{"compound": "PtB", "space_group": "P-3m1", "method": "DFT (r2SCAN)", "electron occupation of the 5d subshell per platinum atom": 8.7, "centroid of the occupied Pt 5d PDOS (EF = 0) [eV]": -4.56, "electron occupation of the 2p subshell per boron atom": 2.4, "centroid of the occupied B 2p PDOS (EF = 0) [eV]": -5.99}
{"compound": "Zr6NbIn5", "space_group": "Cmmm", "method": "DFT (r2SCAN)", "electron occupation of the 5p subshell per indium atom": 2.3, "centroid of the occupied In 5p PDOS (EF = 0) [eV]": -2.53}
{"compound": "CaHfF6", "space_group": "Cmme", "method": "DFT (r2SCAN)", "electron occupation of the 5d subshell per hafnium atom": 1.4, "Hf 5d-band center vs. VBM (occupied states) [eV]": -2.96, "electron occupation of the 2p subshell per fluorine atom": 5.6, "F 2p-band center vs. VBM (occupied states) [eV]": -1.74}
{"compound": "MnCu4Zn", "space_group": "P4/mmm", "method": "DFT (r2SCAN)", "electron occupation of the 3d subshell per manganese atom": 5.6, "centroid of the occupied Mn 3d PDOS (EF = 0) [eV]": -3.16, "electron occupation of the 3d subshell per copper atom": 9.8, "centroid of the occupied Cu 3d PDOS (EF = 0) [eV]": -3.26, "electron occupation of the 3d subshell per zinc atom": 10, "centroid of the occupied Zn 3d PDOS (EF = 0) [eV]": -7.71}
{"compound": "BiGaV2O8", "space_group": "P-3m1", "method": "DFT (r2SCAN)", "electron occupation of the 6s subshell per bismuth atom": 1.8, "Bi 6s-band center vs. VBM (occupied states) [eV]": -8.29, "electron occupation of the 6p subshell per bismuth atom": 1.1, "Bi 6p-band center vs. VBM (occupied states) [eV]": -3.77, "electron occupation of the 4s subshell per gallium atom": 0.4, "Ga 4s-band center vs. VBM (occupied states) [eV]": -6.35}
{"compound": "Rh2CuSi", "space_group": "P4/mmm", "method": "DFT (r2SCAN)", "electron occupation of the 4d subshell per rhodium atom": 8.5, "centroid of the occupied Rh 4d PDOS (EF = 0) [eV]": -3.05, "electron occupation of the 3d subshell per copper atom": 9.7, "centroid of the occupied Cu 3d PDOS (EF = 0) [eV]": -2.24, "electron occupation of the 3p subshell per silicon atom": 2.6, "centroid of the occupied Si 3p PDOS (EF = 0) [eV]": -5.23}
{"compound": "Pt2HfSn", "space_group": "Cmcm", "method": "DFT (r2SCAN)", "electron occupation of the 5d subshell per platinum atom": 9.0, "centroid of the occupied Pt 5d PDOS (EF = 0) [eV]": -3.93, "electron occupation of the 5d subshell per hafnium atom": 2.9, "centroid of the occupied Hf 5d PDOS (EF = 0) [eV]": -3.56, "electron occupation of the 5s subshell per tin atom": 1.5, "centroid of the occupied Sn 5s PDOS (EF = 0) [eV]": -7.79}
{"compound": "Ba2BiTeO6", "space_group": "Fm-3m", "method": "DFT (r2SCAN)", "electron occupation of the 5p subshell per barium atom": 5.9, "centroid of the occupied Ba 5p PDOS (EF = 0) [eV]": -13.93, "electron occupation of the 6s subshell per bismuth atom": 1.7, "centroid of the occupied Bi 6s PDOS (EF = 0) [eV]": -9.68, "electron occupation of the 6p subshell per bismuth atom": 1.3, "centroid of the occupied Bi 6p PDOS (EF = 0) [eV]": -5.74}
{"compound": "TlVW2O8", "space_group": "P-3m1", "method": "r²SCAN+U", "electron occupation of the 5d subshell per tungsten atom": 3.1, "W 5d-band center vs. VBM (occupied states) [eV]": -5.34, "electron occupation of the 2p subshell per oxygen atom": 4.8, "O 2p-band center vs. VBM (occupied states) [eV]": -3.92}
{"compound": "Ca8PtAg2", "space_group": "Cm", "method": "DFT (r2SCAN)", "electron occupation of the 5d subshell per platinum atom": 9.5, "centroid of the occupied Pt 5d PDOS (EF = 0) [eV]": -3.22, "electron occupation of the 4d subshell per silver atom": 9.9, "centroid of the occupied Ag 4d PDOS (EF = 0) [eV]": -5.08}
{"compound": "EuV2PoO8", "space_group": "I-4m2", "method": "DFT (r2SCAN)", "electron occupation of the 6p subshell per polonium atom": 1.5, "Po 6p-band center vs. VBM (occupied states) [eV]": -7.53, "electron occupation of the 2p subshell per oxygen atom": 4.8, "O 2p-band center vs. VBM (occupied states) [eV]": -5.04}
{"compound": "Na3SbO4", "space_group": "P2/c", "method": "DFT (r2SCAN)", "electron occupation of the 5s subshell per antimony atom": 0.8, "Sb 5s-band center vs. VBM (occupied states) [eV]": -7.34, "electron occupation of the 5p subshell per antimony atom": 1.1, "Sb 5p-band center vs. VBM (occupied states) [eV]": -3.90, "electron occupation of the 2p subshell per oxygen atom": 5.2, "O 2p-band center vs. VBM (occupied states) [eV]": -1.59}
{"compound": "BiNiSbO6", "space_group": "P42nm", "method": "r²SCAN+U", "electron occupation of the 5s subshell per antimony atom": 0.7, "Sb 5s-band center vs. VBM (occupied states) [eV]": -8.14, "electron occupation of the 5p subshell per antimony atom": 1.0, "Sb 5p-band center vs. VBM (occupied states) [eV]": -4.72, "electron occupation of the 2p subshell per oxygen atom": 5.0, "O 2p-band center vs. VBM (occupied states) [eV]": -2.60}
{"compound": "V4InGaC2", "space_group": "P-6m2", "method": "DFT (r2SCAN)", "electron occupation of the 4s subshell per gallium atom": 1.2, "centroid of the occupied Ga 4s PDOS (EF = 0) [eV]": -6.57, "electron occupation of the 4p subshell per gallium atom": 2.3, "centroid of the occupied Ga 4p PDOS (EF = 0) [eV]": -3.39, "electron occupation of the 2p subshell per carbon atom": 3.3, "centroid of the occupied C 2p PDOS (EF = 0) [eV]": -4.65}
{"compound": "Y3TeO7", "space_group": "Cmcm", "method": "DFT (r2SCAN)", "electron occupation of the 4d subshell per yttrium atom": 1.1, "centroid of the occupied Y 4d PDOS (EF = 0) [eV]": -4.90, "electron occupation of the 5s subshell per tellurium atom": 1.2, "centroid of the occupied Te 5s PDOS (EF = 0) [eV]": -9.70, "electron occupation of the 5p subshell per tellurium atom": 1.4, "centroid of the occupied Te 5p PDOS (EF = 0) [eV]": -7.70}
{"compound": "YTi(PO4)2", "space_group": "C2", "method": "r²SCAN+U", "electron occupation of the 2p subshell per oxygen atom": 5.0, "O 2p-band center vs. VBM (occupied states) [eV]": -4.95}
{"compound": "Mn2Pt3Ga", "space_group": "C2/m", "method": "DFT (r2SCAN)", "electron occupation of the 3d subshell per manganese atom": 5.5, "centroid of the occupied Mn 3d PDOS (EF = 0) [eV]": -3.22, "electron occupation of the 5d subshell per platinum atom": 9.1, "centroid of the occupied Pt 5d PDOS (EF = 0) [eV]": -3.87, "electron occupation of the 4s subshell per gallium atom": 1.3, "centroid of the occupied Ga 4s PDOS (EF = 0) [eV]": -7.64}
{"compound": "ScAl2Ge2", "space_group": "P-3m1", "method": "DFT (r2SCAN)", "electron occupation of the 4p subshell per germanium atom": 3.3, "centroid of the occupied Ge 4p PDOS (EF = 0) [eV]": -3.84}
{"compound": "In3CrO6", "space_group": "R-3", "method": "r²SCAN+U", "electron occupation of the 5s subshell per indium atom": 0.6, "In 5s-band center vs. VBM (occupied states) [eV]": -5.26, "electron occupation of the 5p subshell per indium atom": 0.7, "In 5p-band center vs. VBM (occupied states) [eV]": -3.56, "electron occupation of the 3d subshell per chromium atom": 4.0, "Cr 3d-band center vs. VBM (occupied states) [eV]": -1.65}
{"compound": "Ru7B3", "space_group": "P6_3mc", "method": "DFT (r2SCAN)", "electron occupation of the 4d subshell per ruthenium atom": 7.1, "centroid of the occupied Ru 4d PDOS (EF = 0) [eV]": -3.38, "electron occupation of the 2p subshell per boron atom": 2.4, "centroid of the occupied B 2p PDOS (EF = 0) [eV]": -4.94}
{"compound": "Zn(NH3)CO3", "space_group": "Pna2_1", "method": "r²SCAN+rVV10", "electron occupation of the 2p subshell per nitrogen atom": 4.4, "N 2p-band center vs. VBM (occupied states) [eV]": -5.42, "electron occupation of the 1s subshell per hydrogen atom": 0.4, "H 1s-band center vs. VBM (occupied states) [eV]": -6.67}
{"compound": "CsCeP4O12", "space_group": "P2_1", "method": "r²SCAN+U", "electron occupation of the 5p subshell per cesium atom": 6.0, "Cs 5p-band center vs. VBM (occupied states) [eV]": -8.50, "electron occupation of the 5d subshell per cerium atom": 1.0, "Ce 5d-band center vs. VBM (occupied states) [eV]": -6.30, "electron occupation of the 4f subshell per cerium atom": 1.2, "Ce 4f-band center vs. VBM (occupied states) [eV]": -0.21}
{"compound": "SrAg2GeSe4", "space_group": "Pmn2_1", "method": "r²SCAN+rVV10", "electron occupation of the 4d subshell per silver atom": 9.8, "Ag 4d-band center vs. VBM (occupied states) [eV]": -3.61, "electron occupation of the 4s subshell per germanium atom": 1.3, "Ge 4s-band center vs. VBM (occupied states) [eV]": -10.18, "electron occupation of the 4p subshell per germanium atom": 2.2, "electron occupation of the 4p subshell per selenium atom": 4.8}
{"compound": "C6H7BrO3", "space_group": "P2_12_12_1", "method": "r²SCAN+rVV10", "electron occupation of the 4p subshell per bromine atom": 5.0, "Br 4p-band center vs. VBM (occupied states) [eV]": -1.88}